Simulation summary

When tetragonal Al2 P1 Sb1 (space group I-42d) (-0.8% [100] uniaxial strain) is calculated with MS1, the hole mass (harmonic mean over directions) is 0.383 m_e.
When monoclinic Nb3 Ni2 Si4 Ta1 (space group Cm) is calculated with r²SCAN, the lattice constant a is 8.527 Å, the lattice constant b is 5.032 Å, the lattice constant c is 7.250 Å, the density is 8.131 g/cm³, the mean distance to the nearest neighbour is 2.412 Å and the β of the conventional cell is 115.2 °.
We ran GGA-PBEsol on monoclinic La1 O8 Ta2 Y1 (space group C2) and found that its hole mass (harmonic mean over directions) is 2.083 m_e.
We ran MACE-MPA-0 (machine-learned potential) on cubic Fe1 Re7 (space group Fm-3m) and found that its lowest optical phonon at the zone centre (negative if imaginary) is 34.28 cm⁻¹.
When rhombohedral Al3 Ga1 P3 Sb1 (space group R3m) is calculated with MACE-MPA-0 (machine-learned potential), the lowest optical phonon at the zone centre (negative if imaginary) is 90.38 cm⁻¹.
We ran HSE06+D3(BJ) on monoclinic ruthenium tetraoxide (RuO4) (space group C2/c) (ε_biax = -2% in the (100) plane) (remark: doubtful) and found that its hole mass (harmonic mean over directions) is 2.174 m_e.
We ran GGA-PBEsol on cubic Bi3 In4 Sb1 Sn4 (space group P-43m) (remark: doubtful) and found that its density of states within about 0.4 eV of the Fermi level is 0.313 states/eV per atom.
We ran PET-OMAD-S (machine-learned potential) on SrNiPb2 (space group Cmcm) (at 3 GPa) and found that its volume is 24.8 Å³/atom.